1. Sn3GeN2 (space group P63/mmc): SOGGA11 average volume per atom 16.9 Å³/atom
2. CsIO₃ (cesium iodate) (space group #160), (0001) in-plane biaxial strain of -0.8%: BLYP (remark: without LO-TO splitting) maximum zone-center phonon frequency (no LO-TO splitting) 641 cm⁻¹
3. AuGa₆La (space group #123), (001) in-plane biaxial strain of +3%: vdW-DF3-opt2 calculated energy band gap 0.00 eV
4. GaInLi₂Se₄ (space group #121): SOGGA (remark: doubtful) mean electronic dielectric constant ε_∞ 7.825, n_avg (long-wavelength limit, mean over directions) 2.797